Calculated properties

With rVV10, we obtain for bismuth incorporated on the tellurium sublattice (site 3 of 3) in ordered MoS₀.₅Te₁.₅ (P3m1) (sublattice concentration 1/12) a substitutional energy of 0.85 eV.
Calculations on the (111) surface of W (Im-3m) (3.6 Å film) with PBEsol yield a specific surface energy of 3.89 J/m². Experimentally, W (Im-3m) has a mean surface energy of 2.9 J/m² (crystal-vapour).
With PET-OMAD-S (machine-learned potential), we obtain for HfTaC2 (P4/mmm) a cell volume per atom of 11.5 Å³/atom.
With PBE+D3, we obtain for AlGa₃As₂PSb (Pm) a cell volume per atom of 24.3 Å³/atom.
With WC, we obtain for Rb₂Sb₂Al₂O₇ (P3̄m1) a calculated energy gap of 3.55 eV.
With PBE, we obtain for an In₂B(001) slab (Pnnm) (5.7-Å-thick slab) a ⟨dNN⟩ of 2.301 Å, an extent of the slab's atomic coordinates along the surface normal of 3.868 Å and a min. internuclear distance of 2.230 Å.
Calculations on Ti₂Ni₂GePt (Pmn2₁) with PBE yield a density of states N(E) averaged over approximately EF ± 0.4 eV of 0.812 states/eV per atom.
Calculations on cobalt incorporated on the nickel sublattice in Al₃CuNi (P3m1) (25% Co doping) with LAK yield a density of states N(E) averaged over approximately EF ± 0.4 eV of 0.226 states/eV per atom.
With SevenNet-0 (machine-learned potential), we obtain for tellurium incorporated on the antimony sublattice in ordered AlAs₀.₇₅Sb₀.₂₅ (Pmm2) (sublattice concentration 1/4) a substitutional energy of -0.26 eV.
Calculations on a 2H-SiC(112̄0) slab (9.2 Å film with H-terminated surfaces) with PBE+D3 (remark: doubtful: it includes the strain energy of another functional's geometry) yield a γ (relative to bulk and molecular H₂) of 0.126 J/m².
Calculations on a BaH₂(010) slab (Pnma) (10.3-Å-thick slab) with PBE0 yield a calculated lowest direct bandgap of 4.030 eV.
Calculations on a sheet of γ-GaSe (R3m) (1 layer) with PBE+D3(BJ) yield an EA of 3.80 eV. Experiment gives GaSe (phase not stated) an electron affinity of 3.35 eV.
With PBE+D3(BJ), we obtain for a sheet of Hf₃S₂Se₂Te₂ (C2/m) (2-layer slab) a WF of 4.92 eV.
Calculations on a neutral Ge-on-Si antisite in Ge2SiN4 (I-42d) (28-atom cell) with TASK yield a calculated maximum bandgap in the neighbourhood of the Fermi energy of 3.789 eV and a calculated E_gap (HOMO-LUMO) of 3.789 eV.
Calculations on In2Ga3AlSb2As4 (Cm) with PBE+D3(BJ) yield a ΔEf of -0.18 eV/atom.
Calculations on an InAuTe₂(112̄0) slab (P3m1) (6.9-Å-thick slab) with PET-OMat-S (machine-learned potential) yield a specific surface energy of 0.15 J/m².
With PBEsol, we obtain for ordered Sr₀.₁₂₅Ca₀.₈₇₅ (P6̄m2) a calculated energy gap of 0.00 eV.
Calculations on the neutral silicon vacancy (next to 5 Si, 3 Ta and 2 W) in WTaSi₄ (C2/m) (36-atom simulation cell) with r²SCAN+SOC yield a density of states N(E) averaged over approximately EF ± 0.4 eV of 0.293 states/eV per atom.
With PBE, we obtain for a sheet of CdI2-type HfSe₂ (2-layer slab) a VBM depth below vacuum of 5.46 eV.
With PBE, we obtain for Ti₂WNbO₈ (Immm) (remark: doubtful: the average over energy may be far from the value at the Fermi level itself, and can even change the other way) a density of states N(E) averaged over approximately EF ± 0.4 eV of 0.497 states/eV per atom.
With PBE, we obtain for tantalum incorporated on the titanium sublattice (site 2 of 3) in NbTi₃C₂ (Imm2) (8.33% Ta doping) a density of states N(E) averaged over approximately EF ± 0.4 eV of 0.650 states/eV per atom.
With HSE06, we obtain for Pd substituting for Li in LiAgO (P-42m) (1 in 8) a calculated maximum bandgap in the neighbourhood of the Fermi energy of 1.007 eV and a calculated E_gap (HOMO-LUMO) of 0.000 eV.
With LDA, we obtain for thenardite (Na₂SO₄) (Fddd) a ΔEf of -2.15 eV/atom. As measured, Na2SO4 (Fddd) has a formation enthalpy of -1387.8 kJ/mol (thenardite, 298 K).
With LDA, we obtain for an ordered NiGe₀.₅Si₀.₅(010) slab (Pmn2₁) (10.5-Å-thick slab) (remark: doubtful: it includes the strain energy of another functional's geometry) a specific surface energy of 2.18 J/m².